First-principles data

crystal; theory; distance to the nearest Ta atom (at its lowest site) [Å]; height above the clean surface's outermost atom (at its lowest site) [Å]; Bader charge (at its lowest site) [e]; magnitude of its Hirshfeld spin moment (at its lowest site) [μB]
a single B adatom on Ta(110); r2SCAN+rVV10; 2.14; 0.57; -1.45; 0.00